We ran mBEEF on orthorhombic Cu1 O1 (#62) and found that its average DOS within approximately ±0.4 eV of the Fermi level is 0.564 states/eV per atom.